Computed values

At the DFT-PBEsol level, As4 Sr3 (space group Fdd2, No. 43) (carriers: electrons, per-atom: 0.1) shows a superconducting transition temperature at a doping of 0.1 electrons per atom of 5.2 K, a superconducting critical temperature Tc at an electron doping of 0.1 per atom (anisotropic theory) of 5.4 K, an electron-phonon coupling constant λ at a doping of 0.1 electrons per atom of 0.82 and an α²F-weighted log-average phonon energy with 0.1 extra electrons per atom of 9.4 meV. At the DFT-PBEsol level, Na1 Se2 Tb1 (space group R3̄m, No. 166) (carriers: electrons, per-atom: 0.1) shows a superconducting transition temperature at a doping of 0.1 electrons per atom of 0.0 K, a superconducting critical temperature Tc at an electron doping of 0.1 per atom (anisotropic theory) of 0.0 K, an electron-phonon coupling constant λ at a doping of 0.1 electrons per atom of 0.30 and an α²F-weighted log-average phonon energy with 0.1 extra electrons per atom of 11.3 meV. At the DFT-PBEsol level, zinc-blende GaAs (space group F4̄3m, No. 216) (carriers: electrons, per-atom: 0.1) shows a superconducting transition temperature at a doping of 0.1 electrons per atom of 2.4 K, a superconducting critical temperature Tc at an electron doping of 0.1 per atom (anisotropic theory) of 2.5 K, an electron-phonon coupling constant λ at a doping of 0.1 electrons per atom of 0.62 and an α²F-weighted log-average phonon energy with 0.1 extra electrons per atom of 9.4 meV. According to DFT-PBEsol, 1T-SnSe₂ (space group P3̄m1, No. 164) (carriers: electrons, per-atom: 0.1) has a superconducting transition temperature at a doping of 0.1 electrons per atom of 4.1 K, a superconducting critical temperature Tc at an electron doping of 0.1 per atom (anisotropic theory) of 4.4 K, an electron-phonon coupling constant λ at a doping of 0.1 electrons per atom of 0.72 and an α²F-weighted log-average phonon energy with 0.1 extra electrons per atom of 10.0 meV.